| formula | case | method | remark | average reaction energy from zero to this coverage [eV] | coverage-averaged reaction energy, 6.1 nm⁻² → this coverage [eV] |
|---|---|---|---|---|---|
| 4H-SiC(0001), with one H on each top Si atom, after replacing 9.2 H per nm² by F | reaction H(surface) + HF(g) → F(surface) + H2(g), 0.98 nm² cell | RPBE//r²SCAN+rVV10 | r2SCAN+rVV10 missed its lab check on metals; a rebuilt layer, which a real surface needn't reach; on the hexagonally stacked one of this polytype's two terraces | -1.08 | -1.07 |